Simulation summary

[r2SCAN meta-GGA] cubic Cu1 Pt1 Sc1 Sn1 (F-43m), lattice parameters set to ScPtCuGa values: electronic DOS in a window of about ±0.2 eV centered on the Fermi energy = 0.286 states/eV per atom, Fermi-surface average of vF = 5.237 10⁵ m/s
[HSE06 hybrid DFT] NbPtCu4 (F-43m): calculated Eg = 0.00 eV
[DFT (PBEsol)] monoclinic Ca2 La1 Nb1 O6 (P21/c): conduction-band effective mass = 1.12 m0
[r2SCAN meta-GGA] rhombohedral Sb3 Sn1 (R-3m), uniaxial [11-20] strain of -2%: mean atomic volume = 30.5 Å^3/atom
[DFT (PBEsol)] orthorhombic Al4 Cu2 Ir1 (Cmmm), external pressure of 1.5 GPa: mean atomic volume = 14.1 Å^3/atom
[DFT (PBEsol)] cubic Ge3 U1 (Pm-3m): compression modulus = 127 GPa
[r²SCAN+D3(BJ)] orthorhombic Au1 C2 N3 (Cmcm): heat of formation = 0.39 eV atom⁻¹
[HSE06 hybrid DFT] paratellurite (TeO2): calculated Eg = 4.17 eV [measured: optical gap 3.5 eV]
[r2SCAN meta-GGA] tetragonal Ag1 Au1 Ge1 Te4 Zn1 (I-4): mass per unit volume = 6.528 g/cm3, average distance from each atom to its closest neighbor = 2.677 Å, a-axis lattice constant = 6.172 Å, unit-cell parameter c = 12.73 Å, avg. NN distance at the Au site (4 neighbors) = 2.712 Å
[r2SCAN meta-GGA] Ba3GeO (Pnma): longest O bond length in the first coordination shell = 2.752 Å
[r2SCAN meta-GGA] tetragonal Pt3 Ru4 (I4/mmm): mean atomic volume = 14.3 Å^3/atom
[PET-OMat-S (machine-learned potential)] orthorhombic Mo5 Nb1 W3 (Imm2) (remark: without LO-TO splitting): ω_max(Γ) = 267 cm-1
[r2SCAN meta-GGA] wolframite-type ScTaO4, uniaxial [010] strain of +1.2%: strain energy per atom = 0.782 meV atom⁻¹, longitudinal stress in uniaxial tension (+) or compression (−) = 2.017 GPa
[r2SCAN meta-GGA] LaTiNi2Ge2 (P-3m1), +3% biaxial strain in the (0001) plane, other dimensions held: average distance from each atom to its closest neighbor = 2.630 Å, minimum first-shell distance around Ge = 2.471 Å, longest Ge bond length in the first coordination shell = 2.838 Å
[r2SCAN meta-GGA] Hg3MgTe4 (R3m): stiffness matrix element C44 = 11.76 GPa, Poisson's ratio (Hill) = 0.345, speed of sound (longitudinal, polycrystalline) = 2.923 km s⁻¹, polycrystalline transverse sound velocity = 1.422 km s⁻¹, ΘD (elastic) = 145.2 K
[r2SCAN meta-GGA] cubic Hf1 Na1 Nb1 O6 Pb1 (F-43m) (remark: doubtful): conduction-band effective mass = 0.58 m0